formula & space group & system & functional & remark & result & lab value \\
\hline
gas-phase reaction Ga(NCO)3 → Ga(NCO)2 + NCO & - & - & a collision-limit estimate on CCSD(T)//PBE0-D3(BJ) & not checked against measurements & log10 of an upper bound on the high-pressure rate constant in s⁻¹ (200 °C) -27.2; log10 of an upper bound on the high-pressure rate constant in s⁻¹ (300 °C) -19.1; log10 of an upper bound on the high-pressure rate constant in s⁻¹ (400 °C) -13.5 & - \\
Si-rich hydrogenated amorphous silicon nitride (a-SiN:H, 13 at.% H, Si$_{52}$N$_{56}$H$_{16}$ supercell) & - & reaction Si-H + HF → Si-F + H2 of one molecule with one Si-H bond, typical-bond average, N = 3 & r2SCAN+rVV10 & this method missed its lab check on reaction energies; the glass is a bond-switching model & reaction energy (from the free gas and the empty glass, with the by-product removed to the gas, negative if favourable) -1.43 eV & - \\
free-standing ZrO$_2$ slab (parent phase: tetragonal P42/nmc, orientation: (112), cation layers: 8) & - & indices w.r.t. 3.6×3.6×5.2 Å cell, 1×2 in-plane repeat, clean & r2SCAN+rVV10 & not checked against measurements; it may have no barrier to the lower form; only metastable & effective coordination number in cation layer 7 (counted from the face with the higher vacuum level) 6.3; effective coordination number in cation layer 8 (counted from the face with the higher vacuum level) 5.3 & - \\
clean (0001) surface of ruthenium & - & Cl atom (in ClSi; bonded to Si) of reacted Si2Cl6 (split into ClSi (on Ru), 3 × Cl (on Ru) and Cl2Si (on Ru)), θ = 0.99 nm⁻² & r2SCAN ΔSCF on r2SCAN+rVV10 geometries & its lab check passed, but had no case like this; other products may be lower & core-level Cl 2p3/2 binding energy (from the Fermi level, calibrated to one measured line) 199.27 eV & - \\
the reaction Ta(N(CH3)2)2* → Ta(N(CH3)2)* + N(CH3)2* on N-terminated ε-TaN(10-11) & - & - & rev-vdW-DF2 & this method missed its lab check & activation barrier from the adsorbed reactant 0.82 eV & - \\
bare TiN(100) slab & - & bis(cyclopentadienyl)dihydridomolybdenum adsorbed on a full inhibitor layer of bis(dimethylamino)dimethylsilane (bound by SiMe2(NMe2)2 → SiC4H12N* + C2H6N*; 1.1 per nm²), less one molecule per cell,, 1.78 nm² supercell & transition-state theory on optB88-vdW//r2SCAN+rVV10 & not checked against measurements; with estimated vibrations & Arrhenius activation energy of molecular desorption (250 °C) 2.00 eV; log10 of the rate constant of molecular desorption in s⁻¹ (150 °C) -5.9; log10 of the rate constant of molecular desorption in s⁻¹ (250 °C) -1.4; log10 of the rate constant of molecular desorption in s⁻¹ (350 °C) 1.7 & - \\
diamond cubic Si & Fd-3m & Ga on Si's site next to a vacancy of Si, net spin 1 μB at charge 0 and 2 μB at charge -1 & DD-r2SCAN & the spin is unsure; such values missed their lab check & relaxation energy (charge 0, from the geometry of charge -1) 0.14 eV; Huang Rhys factor (charge 0, from the geometry of charge -1) 11; effective phonon energy (charge 0, along the 0/-1 configuration coordinate) 12 meV; relaxation energy (charge -1, from the geometry of charge 0) 0.18 eV; Huang Rhys factor (charge -1, from the geometry of charge 0) 12; effective phonon energy (charge -1, along the 0/-1 configuration coordinate) 15 meV & - \\
wurtzite GaN co-doped with Li (12.5% of cation sites) and Zr (25% of cation sites) & - & fully relaxed, single Ga$_{30}$Zr$_{12}$Li$_6$N$_{48}$ SQS & DFT (PBEsol) & not checked against measurements & longitudinal sound speed along c at open circuit 6.11 km/s & - \\
Cu & Fm$\bar{3}$m, #225 & Cu-site Hf impurity at the 60° dislocation (b = 1/2⟨110⟩), dislocation with b = 1/2⟨110⟩ lying along ⟨110⟩ in the (111) slip plane, defect–image distance 7.6 Å along the line & r2SCAN on PBEsol geometries & this method missed its lab check & binding energy to the dislocation (positive if they attract) 0.49 eV & - \\
methylated amorphous SiO2 (a model of SiOCH), with 2.8 Si-CH3 and 1.4 OH per nm² & - & (benzene)(1,3-cyclohexadiene)ruthenium adsorbed on a full inhibitor layer of (dimethylamino)trimethylsilane (bound by SiMe3(NMe2) + H* → SiC3H9* + C2H7N; 0.7 per nm²), 1.45 nm² cell & optB88-vdW//r2SCAN+rVV10 & not checked against measurements; one patch of a glass that a learned potential made; the slab may have a lower form & molecular adsorption energy (negative if bound) -0.83 eV & - \\
cyclo[C(CH2)CCHCHCH] adsorbed on Sc/Si-terminated ScSi(010) (axes c < a < b) & - & - & optB88-vdW//rev-vdW-DF2 & the same calculation in rev-vdW-DF2 missed its lab check & formation energy (against CH4(g) and H2(g)) 5.47 eV & - \\
Pt(111)/a-Al$_2$O$_3$/Pt(111) & - & model's 23 Al atoms bonded to four O in the amorphous Al2O3 in a stack & PBEsol on r2SCAN geometries & atoms' shifts narrowly missed their lab check; one small model of the interface; the shift's zero is unsure by a few tenths of an eV; the frozen core made Al's shifts 12% off in test molecules & mean initial-state Al 2p binding-energy shift (relative to the mean line 3 to 5.5 Å from the metal in the amorphous Al2O3) 0.09 eV; lowest initial-state Al 2p binding-energy shift (relative to the mean line 3 to 5.5 Å from the metal in the amorphous Al2O3) -0.80 eV; highest initial-state Al 2p binding-energy shift (relative to the mean line 3 to 5.5 Å from the metal in the amorphous Al2O3) 0.89 eV & - \\
gaseous RhO & - & name: rhodium monoxide & ωB97X-D3(BJ) & - & Rh-O distance 1.696 Å & - \\
substitutional Zn at the Mo site 5.0 Å below the Si-terminated (112) surface of tetragonal MoSi$_2$ & - & - & BEEF-vdW on rescaled rev-vdW-DF2 geometries & the same calculation in rev-vdW-DF2 missed its lab check on pure metals & substitution energy (Zn taken from solid Zn, Mo returned to solid Mo) 3.47 eV & - \\
reaction Hf(N(CH3)2)(NH2)* → Hf(N(CH3)2)* + NH2* on Hf/N-terminated HfN(100) & - & - & rev-vdW-DF2 & the program warned about an electronic state & Hf-N distance in the transition state (breaking bond) 3.22 Å; magnitude of the transition state's imaginary frequency (rigid slab) 148 cm-1; net Bader charge on the adsorbate in the transition state -0.61 e; zero-point correction to the forward barrier 0.00 eV & - \\
decomposition of the BN adsorbate to B and N adatoms on mixed Al/Co-terminated CoAl(110) & - & - & rev-vdW-DF2 & not checked against measurements & reaction energy (each species adsorbed separately) 0.14 eV & - \\
Ti-terminated rock-salt TiN(111) / L12 Al3Sc(111) junction & - & lowest layer listed first, 4 and 1 surface cells matched, strain within 1.8%, close-packed rows parallel & RPBE & the same calculation in r2SCAN missed its lab check; an idealized interface & work of adhesion (between the lower TiN and the upper Al3Sc) 3.41 J/m² & - \\
O-vacancy defect near the interface between Si$_4$O$_5$N$_2$ and Si(001) & - & 0.4 Å into the a-Si$_4$O$_5$N$_2$ layer from interface 2, bonded to 2 Si, E$_F$ at E$_V$(Si), reference: O$_2$ molecules & r2SCAN meta-GGA & one site in one model; not checked against measurements & formation energy (charge 0) 5.02 eV & - \\
reaction Ni(EtCp)2* → Ni(cyclo[C(CHCH3)CHCHCHCH])(EtCp)* + H* on Si-terminated NiSi2(111) & - & - & rev-vdW-DF2 & this method missed its lab check & activation barrier from the adsorbed reactant 0.62 eV; energy of the transition state relative to the gas-phase reactant -0.94 eV & - \\
zinc-blende CdS & F$\bar{4}$3m, #216 & Cr$_{Cd}$ & DD-RSH-CAM & less sure for a partly filled d or f shell; this method missed its lab check & transition level above valence band (+1/0) 0.80 eV; transition level below conduction band (+1/0) 1.88 eV & CdS (P63mc): defect level above the valence band 1.47 eV (for Cr, donor (0/+), substitutional on cation site) \\
sublimation of crystalline Ru$_3$(CO)$_{12}$ as intact molecules & - & molecular crystal, SG P21/c, 4 f.u./primitive cell & rev-vdW-DF2 & this method missed its lab check on differences between like compounds; probably too high, as the crystal has no thermal expansion or disorder & sublimation entropy at 298 K and 1 bar 269 J/(mol K) & - \\
β-Si3N4(0001) with 6.0 NH2 and 6.0 NH per nm² & - & C atom (bonded to 2 H, C and Ga; one of 3 alike) of intact adsorbed GaEt3, coverage 0.67 per nm² & HSE06 ΔSCF on r2SCAN+rVV10 geometries & its lab check passed, but had no case like this & core-level C 1s binding energy (from the vacuum level of the adsorbate-free surface, calibrated to one measured line) 287.31 eV & - \\
anatase TiO$_2$ with 1 Zn_Ti + 1 Zn_i per 8 f.u. & - & most favorable arrangement found, P1 symmetry, no external stress & DFT-LDA & not checked against measurements & theoretical band gap 1.9 eV & - \\
amorphous Ga-Zn oxide (Ga:Zn = 2:1) & - & Ga atom (neighbours O at 1.83, 1.83, 1.87 and 1.87 Å; nearest metal Ga at 2.94 Å; 2.49 Å from the defect) at an O vacancy holding two H (charge +1; as two H on metals; the missing O was bonded to 2 Ga and 2 Zn; nearest metals Ga at 2.2 Å, Zn at 2.4 Å, Ga at 2.4 Å, Zn at 2.6 Å and Ga at 3.6 Å) & HSE06 on r2SCAN geometries & a learned potential made the glass; this form is never the stable one in HSE06 & net s spin on the atom (in its PAW sphere) -0.002 electrons; net p spin on the atom (in its PAW sphere) -0.003 electrons; net d spin on the atom (in its PAW sphere) 0.000 electrons & - \\